Calculated properties

1. amorphous InGaZnO4 (cooled at 3 K/ps), O atom (bonded to 2 In and 1 Ga; 3.45 Å from the defect) at an O vacancy (charge 0; the missing O was bonded to 3 Ga; nearest metals Ga at 1.7 Å, Ga at 1.9 Å, Ga at 2.4 Å, Ga at 2.8 Å and Zn at 3.3 Å): LAK on r²SCAN geometries (remark: such values missed their lab check; a learned potential made the glass) ¹⁷O NMR quadrupolar coupling parameter C_Q -4.57 MHz
2. a-In–Ga–Zn–O with cation ratio In:Ga:Zn = 1:1:4, O atom (bonded to 2 Ga and 2 Zn; 3.24 Å from the defect) at interstitial H (charge +1; as a hydroxyl; nearest metals Zn at 2.4 Å, Ga at 2.5 Å, Zn at 2.7 Å, Zn at 2.7 Å and Zn at 2.7 Å): DFT (r2SCAN) (remark: such values missed their lab check; a learned potential made the glass; includes a lasting rearrangement of the glass) ¹⁷O NMR quadrupolar coupling parameter C_Q 3.85 MHz, EFG tensor asymmetry 0.21
3. amorphous indium zinc oxide with an atomic In:Zn ratio of 1:3, O atom (bonded to 1 In and 3 Zn at 1.91 to 2.24 Å), pristine, quenched model 3: r²SCAN with semicore states (remark: such values missed their lab check; a learned potential made the glass) ¹⁷O NMR quadrupolar coupling parameter C_Q 2.11 MHz
4. amorphous In-Zn oxide (In:Zn = 1:2), O atom (bonded to 2 In and 2 Zn at 1.94 to 2.36 Å), defect-free, quenched sample 2: LAK on r²SCAN geometries (remark: such values missed their lab check; a learned potential made the glass) ¹⁷O NMR quadrupolar coupling parameter C_Q -2.93 MHz